Ga2PAs (Cm)
functional: vdW-DF
remark: doubtful: it includes the strain energy of another functional's geometry
formation energy per atom: -0.38 eV atom⁻¹